orthorhombic In3Ga2As2Sb3 in Imm2, no. 44, neutral arsenic vacancy (next to 4 Ga), 30-atom cell, from the pure elements by r2SCAN+SOC (remark: doubtful: it includes the strain energy of another functional's geometry) => defect formation energy 2.80 eV